In3GaSe3S in Cm, +1% biaxial strain in the (100) plane by HSE06+D3 => lattice constant a 16.90 Å, lattice constant b 3.953 Å, lattice constant c 6.863 Å, density 4.989 g/cm³, mean distance to the nearest neighbour 2.536 Å, shortest distance from Se to its first shell of neighbours 2.468 Å
YScO4 in Cm, #8, ε_biax = +0.5% in the (001) plane by HSE06 => longest distance from O to its first shell of neighbours 2.269 Å, strain normal to the (001) plane -0.492 %
Sb2RuFeO6 in Cm, #8 by MACE-MPA-0 (machine-learned potential) (remark: doubtful: it relaxed to a cell whose proportions differ from the given one's by over 8%) => lowest optical phonon at the zone centre (negative if imaginary) 53.56 cm⁻¹
NiPbBr6 in R-3, #148 by optB88-vdW (remark: without LO-TO splitting) => highest zone-center phonon 239 cm⁻¹
MgZnMo2O8 in P2, #3, strained +2.25% in shear between [010] and [001] by HSE06@PBE => calculated smallest direct gap 4.241 eV
LaNi2TaO6 in R3, #146 by CHGNet 0.3.0 (machine-learned potential) => volume 12.1 Å³ per atom
BeHgCdS3 in Imm2 by HSE06 => onset of strong absorption (10 per μm) 3.148 eV, reflectance at 589 nm 21.38 %, refractive index at 589 nm 2.713, extinction coefficient at 589 nm 0.122, refractive index at 193 nm 2.445, extinction coefficient at 193 nm 1.302
Mo2TiSe6 in P-31m, #162 by SCAN+rVV10 => volume 20.9 Å³ per atom
NbO2 in I41/amd by PBEsol => bulk modulus 201 GPa; vs measured: NbO2 (I41/a): bulk modulus = 235 GPa
Be2Hg2Se3Te in Cm, #8 by PBEsol => formation energy -0.30 eV per atom
Zn4N in Pm-3m, #221 by PBEsol => volume 13.8 Å³ per atom
Sc5CuSe6S2 in R3m, #160, ε_biax = +0.5% in the (0001) plane by CHGNet 0.3.0+D3(BJ) (machine-learned potential) => volume 22.7 Å³ per atom